[SevenNet-0 (machine-learned potential)] Cd2CuGeO4 (Cm, No. 8): E_form = -0.92 eV atom⁻¹